Simulation summary

crystal, space group, system, theory, remark, isotropic ⁷³Ge hyperfine constant [MHz], ⁷³Ge dipolar hyperfine constant T (A∥ = a_iso + 2T) [MHz]
diamond-cubic Ge, Fd-3m, "Ga on Ge's site next to N on Ge's site, at the measured lattice, charge -1, spin 1/2, about C3v symmetry, nucleus: Ge with 4 Ge at 2.44 to 2.50 Å, 2.5 Å from the atom with the most spin, mean of 6 alike", HSE06, "the cell is far too small for this state; sensitive to the k-mesh; rough, as it's sensitive to the k-mesh; the isotropic part lacks core polarization", -13.6, -0.70
zinc-blende SiGe, F-43m, "Cd on Si's site, an ordered alloy, charge 0, spin 1, about C3v symmetry, nucleus: Ge with 3 Si at 2.36 to 2.38 Å and 1 Cd at 2.60 Å, with the most spin, mean of 3 alike", PBEsol on HSE06 geometries, the ground state is unsure; probably depends on the cell's size; the isotropic part lacks core polarization, -7.15, -4.11
rutile GeO2, P42/mnm, "Al on Ge's site next to a vacancy of O, charge 0, spin 1/2, about C2v symmetry, nucleus: Ge with 6 O at 1.86 to 1.93 Å, 3.41 Å from the atom with the most spin", DD-PBE0 on HSE06 geometries, this charge is never the stable one; the isotropic part lacks core polarization, -36.7, -1.52